DFT results

Formula  Symmetry  System  Theory  Remark  Result
ordered Sn0.1Ge0.9  Cm, no. 8  -  DFT-PBE  -  density of states within about 0.4 eV of the Fermi level 0.060 states/eV per atom
MgCdGe2O6  R3, no. 146  -  r2SCAN0  -  calculated band gap 5.46 eV
boron nitride (BN)  P-6m2, no. 187  sulfur-on-nitrogen substitution (site 2 of 2), sublattice concentration 1/18  mBJ  -  net spin moment of the cell 1 μB; largest spin moment on one atom 0.093 μB
Li2MnFeV2O8  C2/m  -  DFT (LDA)  -  magnetic moment 0.64 μB/atom
Hf2CSi  Pmn21, no. 31  (1 0 0) facet, 6.4 Å thick film  DFT-PBEsol  -  mean distance to the nearest neighbour 2.232 Å; distance between the film's outermost nuclei 5.731 Å; shortest distance between two atoms 2.063 Å
Mg4ZnO5  C2/m  (100) surface, 4.3 Å film  DFT (r2SCAN)  -  ionization potential 4.46 eV
HfZrGe2O8  I-4, no. 82  neutral oxygen vacancy defect (site 1 of 2), vs. pure elements, 24 atoms/cell  DFT-PBE  doubtful: it includes the strain energy of another functional's geometry  formation energy 3.61 eV
antifluorite potassium monoxide  Fm-3m, no. 225  neutral oxygen vacancy defect, K-rich limit, 48-atom supercell  DFT (r2SCAN)  -  formation energy 1.39 eV
Li2Mg  Cmcm  (100) surface, 4.9 Å film  PBE+D3(BJ)  doubtful: it includes the strain energy of another functional's geometry  surface energy 0.69 J/m2
Ta6CN2  P312  neutral N vacancy (site 1 of 2), 27-atom cell, from the pure elements  PET-OMat-S (machine-learned potential)  -  formation energy 3.56 eV
ordered Hf0.5Zr0.5Se2  C2/m, no. 12  -  PET-MAD-S 1.6+D3(BJ) (machine-learned potential)  -  volume 25.2 Å³/atom
ordered W0.25Mo0.75S2  Pm, no. 6  -  SevenNet-l3i5+D3(BJ) (machine-learned potential)  -  lowest optical phonon at the zone centre (negative if imaginary) 68.46 cm⁻¹
Ta2CuAl  Pmmm, no. 47  (1 1 0) facet, 4.6 Å thick film  DFT-PBE  -  mean distance to the nearest neighbour 2.688 Å; distance between the film's outermost nuclei 3.282 Å; shortest distance between two atoms 2.647 Å
Bi3SbTe6  Pm  sheet, 2 layers  r2SCAN+D3(BJ)  doubtful  electron affinity 4.40 eV
InSbSe3  -  sheet  DFT-PBEsol  doubtful  ionization potential 5.78 eV
L10 FePt  P4/mmm  (101) surface, 4.4 Å film  DFT-PBEsol  -  magnetic moment 1.80 μB/atom